Simulation summary

monoclinic BiSbTe<sub>3</sub> [#10] | PBE+D3(BJ) | lattice constant a 7.505 Å | lattice constant b 4.325 Å | lattice constant c 10.30 Å | density 7.309 g/cm³ | mean distance to the nearest neighbour 3.053 Å | β of the conventional cell 104.1 °
cubic MgO [#225], (110) slab, 9.0 Å film | HSE06@PBE | electron affinity 2.40 eV; vs experimental value: MgO (Fm-3m): electron affinity 1 eV
H4AsF [P63mc], Se substituting for F, 1 in 6 | GGA-PBE (remark: doubtful) | largest spin moment on one atom 0.098 μB
wurtzite InSb, (11-20) slab, 9.2 Å film | GGA-PBEsol | ionization energy 4.79 eV; vs experimental value: InSb (F-43m): ionisation energy 4.77 eV